DFT results

r2SCAN meta-GGA run on Y₂AlGe₂ [Immm, #71] finished: calculated density = 5.45 g/cc, ΔE vs. competing phases = 5 meV per atom, cohesive energy (E_coh) = 4.74 eV atom⁻¹, density of states at the Fermi level = 0.51 per eV per atom
LAK run on NaCaP [P6̄2m, #189] finished: enthalpy of formation = -0.94 eV atom⁻¹
r2SCAN+rVV10 run on (111) C₁₂H₈N₄S₂ surface [P2₁/c, #14] finished: specific surface energy = 0.12 J m⁻²
r2SCAN meta-GGA run on YGe₃N₃ [C2, #5] finished: magnetic moment = 0.00 μ_B/atom
r2SCAN+rVV10 run on (102) HgBeSe₂ surface [I4̄2d, #122] finished: specific surface energy = 0.46 J m⁻²
r2SCAN meta-GGA run on Ti₃GaN [Pm3̄m, #221] finished: enthalpy of formation = -1.06 eV atom⁻¹
r2SCAN meta-GGA run on AlF₃ [P4₁2₁2, #92] finished: electronic part of the relative permittivity at the r²SCAN level = 1.86
r2SCAN meta-GGA run on MgZnBe₄N₄ [C2/m, #12] finished: enthalpy of formation = -0.98 eV atom⁻¹
r2SCAN meta-GGA run on (010) V₃BO surface [Cmcm, #63] finished: specific surface energy = 2.12 J m⁻²
r2SCAN meta-GGA run on Mg₃Au₂Al₅ [P2₁/m, #11] finished: calculated density = 5.44 g/cc, ΔE vs. competing phases = 63 meV per atom, cohesive energy (E_coh) = 3.26 eV atom⁻¹, density of states at the Fermi level = 0.24 per eV per atom
r2SCAN+U run on BaNi2HfO6 [Cm] finished: enthalpy of formation = -2.32 eV atom⁻¹
r2SCAN meta-GGA run on Ti₃RuGa₂Ge₃ [P1, #1] finished: cell volume per atom = 16.3 Å³ per atom
r2SCAN meta-GGA run on Nd₂TiVO₆ [P4/mnc, #128] finished: enthalpy of formation = -3.33 eV atom⁻¹
r2SCAN meta-GGA run on TiV₂In [Fm3̄m, #225] finished: magnetic moment = 0.20 μ_B/atom
r2SCAN meta-GGA run on Ta₃Mn₃C [P4/mmm, #123] finished: calculated density = 11.58 g/cc, ΔE vs. competing phases = 179 meV per atom, cohesive energy (E_coh) = 6.04 eV atom⁻¹, density of states at the Fermi level = 0.55 per eV per atom
r2SCAN meta-GGA run on Na₂MnCr₂Se₆ [C2/m, #12] finished: compression modulus = 41 GPa
r2SCAN meta-GGA run on Rh₂Si₃Bi [P2₁/m, #11] finished: cell volume per atom = 17.5 Å³ per atom
r2SCAN+rVV10 run on LuAg₃Br₆ [R3̄, #148] finished: cell volume per atom = 27.4 Å³ per atom
HSE06 hybrid DFT run on La₂CuTiO₆ [P2₁/m, #11] finished: calculated band gap Eg = 3.08 eV
r2SCAN meta-GGA run on BaLaSbO₅ [P1̄, #2] finished: cell volume per atom = 15.5 Å³ per atom
r2SCAN+rVV10 run on Ag2CuO(SeO3) [P-1] finished: enthalpy of formation = -0.60 eV atom⁻¹
r2SCAN+U run on VB₂O₄ [Pccn, #56] finished: maximum local magnetic moment = 2.33 μB, volume magnetization μ0M = 0.00 T, magnetic energy difference ΔE = E_other − EFM (lowest-energy other order) = -7 meV per magnetic atom
r2SCAN meta-GGA run on (011̄1) FeIr₂ surface [P3̄m1, #164] finished: E_vac − EF = 5.25 eV
r2SCAN meta-GGA run on MgTcO₃ [R3c, #161] finished: G-modulus = 100 GPa, modulus of elasticity = 258 GPa